First-principles data

According to r2SCAN + Kubo-Greenwood on PBEsol geometries, randomly placed Ti vacancies in Ti5Si3 in P63/mcm (6.2 per 100 lattice sites, or 10% of the Ti sites, atoms at rest, averaged over directions) (remark: not checked against measurements; the host has few or slow carriers, so it may be off severalfold) has a residual (zero-temperature) resistivity of 256 μΩ-cm and a specific residual resistivity of the defects ρ$_0$/c of 41 μΩ cm per % of sites.

According to PBEsol + Kubo-Greenwood, randomly placed interstitial O atoms in tungsten silicide in #139 (c = 3.2/100 per lattice site, no phonons, direction-averaged) (remark: not checked against measurements; over 15% unsure, as the sampled cells differ; the extrapolation to zero broadening is over 20% unsure; the cells have too few levels near the Fermi level for a sure extrapolation; the host has few or slow carriers, so it may be off severalfold) has a residual (zero-temperature) resistivity of 121 μΩ-cm and a specific residual resistivity of the defects ρ$_0$/c of 38 μΩ cm per % of sites.

At the LDA + Kubo-Greenwood on PBEsol geometries level, antisite disorder in platinum monosilicide in #62 (direction-averaged, atomic motion neglected, long-range order 0.90, ordered limit 1, random limit 0) (remark: not checked against measurements; the perfect host distorts too; part may come from the host's own distortion) shows a residual (zero-temperature) resistivity of 121 μΩ-cm.

At the PBEsol + Kubo-Greenwood level, randomly placed Ni vacancies in NiSi2 in Fm-3m (2.9 per 100 lattice sites, or 9% of the Ni sites, atoms at rest, averaged over directions) (remark: not checked against measurements) shows a residual (zero-temperature) resistivity of 28.0 μΩ-cm and a specific residual resistivity of the defects ρ$_0$/c of 9.7 μΩ cm per % of sites.

At the PBEsol + Kubo-Greenwood level, randomly placed interstitial N atoms in titanium disilicide in #70 (c = 11.9/100 per lattice site, no phonons, direction-averaged) (remark: not checked against measurements; a cell changed shape, which a film might not allow) shows a residual (zero-temperature) resistivity of 162 μΩ-cm and a specific residual resistivity of the defects ρ$_0$/c of 14 μΩ cm per % of sites.

At the LDA + Kubo-Greenwood on PBEsol geometries level, randomly placed Cu atoms on Al sites in IrAl in Pm-3m (6.1 per 100 lattice sites, or 12% of the Al sites, atoms at rest, averaged over directions) (remark: not checked against measurements; the extrapolation to zero broadening is over 20% unsure; spin-orbit coupling, which is left out, would probably raise it) shows a residual (zero-temperature) resistivity of 38.4 μΩ-cm and a specific residual resistivity of the defects ρ$_0$/c of 6.3 μΩ cm per % of sites.

According to PBEsol + Kubo-Greenwood, randomly placed interstitial N atoms in cobalt metal in #194 (6.2 defects per 100 lattice sites, initialized ferromagnetically, no phonons, orientationally averaged, Mott two-current model without spin mixing) (remark: not checked against measurements; spin mixing could raise it; functionals differ widely on it) has a residual (zero-temperature) resistivity of 45.9 μΩ-cm and a specific residual resistivity of the defects ρ$_0$/c of 7.3 μΩ cm per % of sites.

According to PBEsol + Kubo-Greenwood, randomly placed interstitial C atoms in copper in #225 (c = 5.8/100 per lattice site, no phonons, direction-averaged) (remark: not checked against measurements) has a residual (zero-temperature) resistivity of 44.3 μΩ-cm and a specific residual resistivity of the defects ρ$_0$/c of 7.7 μΩ cm per % of sites.

At the LDA + Kubo-Greenwood on PBEsol geometries level, randomly placed Ni atoms on Si sites in dinickel silicide in #62 (concentration 36% on the silicon sublattice, 12.0 per 100 sites overall, frozen ions, orientationally averaged) (remark: not checked against measurements; a cell changed shape, which a film might not allow) shows a residual (zero-temperature) resistivity of 60.2 μΩ-cm and a specific residual resistivity of the defects ρ$_0$/c of 5.0 μΩ cm per % of sites.

At the r2SCAN + Kubo-Greenwood on PBEsol geometries level, randomly placed Si vacancies in trimolybdenum silicide in #223 (concentration 12% on the silicon sublattice, 3.1 per 100 sites overall, frozen ions, orientationally averaged) (remark: not checked against measurements; the extrapolation to zero broadening is over 20% unsure) shows a residual (zero-temperature) resistivity of 27.5 μΩ-cm and a specific residual resistivity of the defects ρ$_0$/c of 8.8 μΩ cm per % of sites.

At the LDA + Kubo-Greenwood on PBEsol geometries level, randomly placed O atoms on N sites in Ta2N in P-3m1 (3.0 per 100 lattice sites, or 9% of the N sites, atoms at rest, averaged over directions) (remark: not checked against measurements; over 15% unsure, as the sampled cells differ; the extrapolation to zero broadening is over 20% unsure) shows a residual (zero-temperature) resistivity of 14.7 μΩ-cm and a specific residual resistivity of the defects ρ$_0$/c of 4.9 μΩ cm per % of sites.

According to r2SCAN + Kubo-Greenwood on PBEsol geometries, randomly placed Ni vacancies in nickel monosilicide in #62 (concentration 24% on the nickel sublattice, 12.0 per 100 sites overall, frozen ions, orientationally averaged) (remark: not checked against measurements; a cell changed shape, which a film might not allow) has a residual (zero-temperature) resistivity of 98.7 μΩ-cm and a specific residual resistivity of the defects ρ$_0$/c of 8.2 μΩ cm per % of sites.

According to r2SCAN + Kubo-Greenwood on PBEsol geometries, randomly placed Cl atoms on N sites in zirconium(III) nitride in #225 (concentration 24% on the nitrogen sublattice, 12.0 per 100 sites overall, frozen ions, orientationally averaged) (remark: not checked against measurements) has a residual (zero-temperature) resistivity of 83.4 μΩ-cm and a specific residual resistivity of the defects ρ$_0$/c of 6.9 μΩ cm per % of sites.

According to r2SCAN + Kubo-Greenwood on PBEsol geometries, randomly placed Al atoms on Ru sites in elemental ruthenium in #194 (c = 3.1/100 per lattice site, no phonons, direction-averaged) (remark: not checked against measurements) has a residual (zero-temperature) resistivity of 20.0 μΩ-cm and a specific residual resistivity of the defects ρ$_0$/c of 6.4 μΩ cm per % of sites.

At the r2SCAN + Kubo-Greenwood on PBEsol geometries level, randomly placed Sc vacancies in scandium monosilicide in #63 (concentration 12% on the scandium sublattice, 6.2 per 100 sites overall, frozen ions, orientationally averaged) (remark: not checked against measurements) shows a residual (zero-temperature) resistivity of 144 μΩ-cm and a specific residual resistivity of the defects ρ$_0$/c of 23 μΩ cm per % of sites.

According to LDA + Kubo-Greenwood on PBEsol geometries, randomly placed Al atoms on Ta sites in tantalum(IV) carbide in #225 (concentration 24% on the tantalum sublattice, 12.0 per 100 sites overall, frozen ions, orientationally averaged) (remark: not checked against measurements) has a residual (zero-temperature) resistivity of 49.4 μΩ-cm and a specific residual resistivity of the defects ρ$_0$/c of 4.1 μΩ cm per % of sites.

According to PBEsol + Kubo-Greenwood, randomly placed interstitial H atoms in ruthenium monoaluminide in #221 (c = 2.8/100 per lattice site, no phonons, direction-averaged) (remark: not checked against measurements) has a residual (zero-temperature) resistivity of 2.2 μΩ-cm and a specific residual resistivity of the defects ρ$_0$/c of 0.78 μΩ cm per % of sites.

According to PBEsol + Kubo-Greenwood, the amorphous phase of NbSi$_2$ (generated by the melt-quench method, ionic motion neglected) (remark: the same calculation in r2SCAN missed its lab check on glasses; such Si-rich glasses come out far too low; a learned potential made the glass) has a residual electrical resistivity ρ$_{res}$ of 201 μΩ-cm.

According to PBEsol + Kubo-Greenwood, randomly placed interstitial O atoms in zirconium disilicide in #63 (c = 2.9/100 per lattice site, no phonons, direction-averaged) (remark: not checked against measurements; over 15% unsure, as the sampled cells differ; the extrapolation to zero broadening is over 20% unsure) has a residual (zero-temperature) resistivity of 71.0 μΩ-cm and a specific residual resistivity of the defects ρ$_0$/c of 24 μΩ cm per % of sites.

At the PBEsol + Kubo-Greenwood level, randomly placed interstitial B atoms in elemental tantalum in #229 (c = 12.0/100 per lattice site, no phonons, direction-averaged) (remark: not checked against measurements) shows a residual (zero-temperature) resistivity of 61.0 μΩ-cm and a specific residual resistivity of the defects ρ$_0$/c of 5.1 μΩ cm per % of sites.

At the LDA + Kubo-Greenwood on PBEsol geometries level, randomly placed Cl atoms on N sites in titanium(III) nitride in #225 (concentration 6% on the nitrogen sublattice, 2.9 per 100 sites overall, frozen ions, orientationally averaged) (remark: not checked against measurements) shows a residual (zero-temperature) resistivity of 30.4 μΩ-cm and a specific residual resistivity of the defects ρ$_0$/c of 11 μΩ cm per % of sites.

At the PBEsol + Kubo-Greenwood level, antisite disorder in scandium trialuminide in #221 (direction-averaged, atomic motion neglected, long-range order 0.90, ordered limit 1, random limit 0) (remark: not checked against measurements) shows a residual (zero-temperature) resistivity of 46.5 μΩ-cm.

According to PBEsol + Kubo-Greenwood, randomly placed Al atoms on Ti sites in titanium monoaluminide in #123 (concentration 24% on the titanium sublattice, 11.8 per 100 sites overall, frozen ions, orientationally averaged) (remark: not checked against measurements) has a residual (zero-temperature) resistivity of 111 μΩ-cm and a specific residual resistivity of the defects ρ$_0$/c of 9.4 μΩ cm per % of sites.

At the r2SCAN + Kubo-Greenwood on PBEsol geometries level, randomly placed Li atoms on Al sites in Al$_3$Li in #221 (concentration 8% on the aluminum sublattice, 5.8 per 100 sites overall, frozen ions, orientationally averaged) (remark: not checked against measurements) shows a residual (zero-temperature) resistivity of 17.2 μΩ-cm and a specific residual resistivity of the defects ρ$_0$/c of 3.0 μΩ cm per % of sites.

According to r2SCAN + Kubo-Greenwood on PBEsol geometries, randomly placed O atoms on N sites in tantalum(III) nitride in #225 (concentration 24% on the nitrogen sublattice, 12.0 per 100 sites overall, frozen ions, orientationally averaged) (remark: not checked against measurements; the perfect host distorts too; part may come from the host's own distortion; the lattice partly rebuilt itself on relaxing; a cell changed shape, which a film might not allow) has a residual (zero-temperature) resistivity of 192 μΩ-cm and a specific residual resistivity of the defects ρ$_0$/c of 16 μΩ cm per % of sites.

According to PBEsol + Kubo-Greenwood, randomly placed interstitial O atoms in Ru$_2$Al$_3$ in #139 (c = 6.0/100 per lattice site, no phonons, direction-averaged) (remark: not checked against measurements; over 15% unsure, as the sampled cells differ; a cell changed shape, which a film might not allow) has a residual (zero-temperature) resistivity of 85.0 μΩ-cm and a specific residual resistivity of the defects ρ$_0$/c of 14 μΩ cm per % of sites.

According to r2SCAN + Kubo-Greenwood on PBEsol geometries, antisite disorder in PdAl in P213 (long-range order parameter 0.75, where 1 is ordered and 0 random, atoms at rest, averaged over directions) (remark: not checked against measurements) has a residual (zero-temperature) resistivity of 90.4 μΩ-cm.

At the PBEsol + Kubo-Greenwood level, randomly placed H atoms on C sites in TiC in Fm-3m (5.8 per 100 lattice sites, or 12% of the C sites, atoms at rest, averaged over directions) (remark: not checked against measurements) shows a residual (zero-temperature) resistivity of 195 μΩ-cm and a specific residual resistivity of the defects ρ$_0$/c of 34 μΩ cm per % of sites.

According to LDA + Kubo-Greenwood on PBEsol geometries, randomly placed interstitial O atoms in moly disilicide in #139 (c = 12.2/100 per lattice site, no phonons, direction-averaged) (remark: not checked against measurements; the true value may be far higher, owing to localization; it may even be an insulator; the host has few or slow carriers, so it may be off severalfold; a cell changed shape, which a film might not allow; not fully relaxed) has a residual (zero-temperature) resistivity of 873 μΩ-cm and a specific residual resistivity of the defects ρ$_0$/c of 72 μΩ cm per % of sites.

At the LDA + Kubo-Greenwood on PBEsol geometries level, amorphous Al3Ir (melt-quenched, atoms at rest) (remark: the same calculation in r2SCAN missed its lab check on glasses; a learned potential made the glass) shows a residual electrical resistivity ρ$_{res}$ of 210 μΩ-cm.

According to r2SCAN + Kubo-Greenwood on PBEsol geometries, randomly placed Al atoms on Mo sites in Mo$_3$Al in #223 (concentration 16% on the molybdenum sublattice, 12.0 per 100 sites overall, frozen ions, orientationally averaged) (remark: not checked against measurements) has a residual (zero-temperature) resistivity of 150 μΩ-cm and a specific residual resistivity of the defects ρ$_0$/c of 13 μΩ cm per % of sites.

At the PBEsol + Kubo-Greenwood level, the amorphous phase of Ti$_{20}$Si$_{80}$ (generated by the melt-quench method, ionic motion neglected) (remark: the same calculation in r2SCAN missed its lab check on glasses; such Si-rich glasses come out far too low; a learned potential made the glass) shows a residual electrical resistivity ρ$_{res}$ of 137 μΩ-cm.